YTiF₆ (space group Fm3̄m), (110)-plane biaxial strain: -0.5%
functional: WC
density of states within about 0.2 eV of the Fermi level: 0.878 states/eV per atom
spin polarisation near the Fermi level: 100 %
largest spin moment on one atom: 0.883 μB

Co₇In (space group Fm3̄m)
functional: PBEsol+SOC
magnetic moment: 1.35 μB per atom